Computed values

a ferroelectric o-phase (Pca21) Hf0.5Zr0.5O2 (001) layer between two grounded W (110) contacts (8 cation planes thick, ordered alloy, bcc W strained to fit the film, abrupt single-domain model, polarization counted from cubic fluorite, with Nb in place of all the outermost cations and 1/2 O added for each outermost cation at its top interface) was studied in RPBE on r2SCAN+rVV10 geometries (remark: not checked against measurements), where its difference between the polarities in the two interfaces' mean electron barrier (polarized up minus down) equals -0.26 eV and its energy difference between the polarities (polarized up minus down) equals -0.45 J/m².

Within optB88-vdW//rev-vdW-DF2, acac_ad + CH3OH_ad → Hacac_ad + CH3O_ad on the (321) surface of Mo (Hacac: acetylacetone (enol), acac: acetylacetonate) (remark: the same calculation in rev-vdW-DF2 missed its lab check) is found to have an activation barrier from the separately adsorbed reactants of 0.38 eV.

Within ωB97X-D3(BJ), the gas-phase proton-transfer reaction WOF4 + HCl → WOClF3 + HF is found to have an activation entropy at 298 K and 1 bar (from separated reactants, singlet path) of -143.2 J/(mol K) and a zero-point contribution to the activation enthalpy (from separated reactants, singlet path) of 3.6 kJ/mol.

P21/c Hf0.75Zr0.25O2 with 12.5% of the cations replaced by La, charge-balanced by O vacancies at 3.12% site concentration (zero pressure, one Hf21Zr7La4O62 SQS) was studied in DFT-r2SCAN (remark: not checked against measurements), where its mean optical permittivity equals 4.55.